Simulation summary

According to DFT (PBEsol), Ta$_2$S$_5$ (space group Cmmm, No. 65) has a cell volume per atom of 23.8 Å^3/atom.

According to DFT (PBEsol), Al$_5$PSb$_4$ (space group I$\bar{4}$, No. 82) (remark: doubtful) has an average electron effective mass of 0.33 m_e.

According to hybrid DFT (HSE06), Sn$_3$As$_2$P (space group C2/m, No. 12) (remark: doubtful: it includes the strain energy of another functional's geometry) has a formation energy referenced to the C2/m phases of SnP and SnAs of 1.159 meV/atom.

According to revTPSS, Ta$_4$CN (space group C2/m, No. 12) has a near-Fermi-level density of states (DOS, window half-width ≈ 0.2 eV) of 0.377 states/eV per atom.

At the hybrid DFT (HSE06) level, Ba$_2$MgF$_6$ (space group I4/mmm, No. 139) (-0.75% biaxial strain in the (001) plane) shows a calculated band-gap energy of 8.92 eV.

At the MS2 level, Zn3SeTe2 (space group Imm2) shows a calculated band-gap energy of 1.34 eV.

According to DFT (PBEsol), AgZn$_2$Al (space group I$\bar{4}$m2, No. 119) has a lowest ω$_{opt}$(Γ) (< 0 if imaginary) of 107.4 1/cm, a 300 K lattice-scattering resistivity in the basal plane of 7.644 uOhm cm, a c-axis ρ$_e$-ph at 300 K of 9.446 uOhm cm, a λ of 0.553 and a mean free path l$_e$ of conduction electrons at 300 K of 9.954 nm.

At the Hartree-Fock level, Ca2SrWO6 (space group C2/m) shows a Θ$_D$ (elastic) of 432.5 K.

According to DFT (PBEsol), CaCu$_2$Si (space group R$\bar{3}$m, No. 166) has a directionally averaged resistivity–mean free path product of 13.78 10⁻¹⁶ Ω m², a ρλ perpendicular to the c-axis of 11.15 10⁻¹⁶ Ω m², a ρλ figure of merit for c-axis transport of 26.07 10⁻¹⁶ Ω m², a polycrystalline Poisson's ratio ν (Hill average) of 0.272, a longitudinal sound speed in the polycrystalline material of 5.232 km s⁻¹ and a transverse sound velocity v$_t$ of the polycrystalline aggregate of 2.926 km s⁻¹.

According to DFT (r2SCAN), VAgAl$_2$ (space group P4/mmm, No. 123) has a near-Fermi-level density of states (DOS, window half-width ≈ 0.2 eV) of 0.335 states/eV per atom, a direction-averaged Drude plasma frequency of 3.825 eV, a basal-plane Drude plasma energy ħω_p of 3.936 eV, a c-axis Drude plasma frequency of 3.593 eV, a directionally averaged resistivity–mean free path product of 18.36 10⁻¹⁶ Ω m² and a ρλ perpendicular to the c-axis of 17.00 10⁻¹⁶ Ω m².

According to DFT (PBEsol), Ba$_4$MnZn$_3$Ge$_4$ (space group I$\bar{4}$2m, No. 121) has a lowest ω$_{opt}$(Γ) (< 0 if imaginary) of 62.44 1/cm.

At the DFT (r2SCAN) level, RhCu$_2$Mg$_3$ (space group P4/mmm, No. 123) shows a cell volume per atom of 15.1 Å^3/atom.

According to DFT (r2SCAN), SrBeSbH (space group P3m1, No. 156) (-3% uniaxial strain along [0001]) has a cell volume per atom of 18.8 Å^3/atom.

At the hybrid DFT (HSE06) level, YSc$_3$Al$_4$Pb$_4$ (space group Cm, No. 8) shows a cell volume per atom of 23.0 Å^3/atom.

At the DFT (PBEsol) level, Cd$_6$S$_3$Se$_2$Te (space group P$\bar{4}$m2, No. 115) shows an elastic modulus C$_{33}$ of 64.72 GPa, an elastic modulus C$_{44}$ of 21.84 GPa, a polycrystalline Poisson's ratio ν (Hill average) of 0.367, a longitudinal sound speed in the polycrystalline material of 3.746 km s⁻¹, a transverse sound velocity v$_t$ of the polycrystalline aggregate of 1.718 km s⁻¹ and a Θ$_D$ (elastic) of 191.5 K.

According to WC, Hf$_2$V$_3$Pt (space group R$\bar{3}$m, No. 166) has a near-Fermi-level density of states (DOS, window half-width ≈ 0.2 eV) of 0.840 states/eV per atom.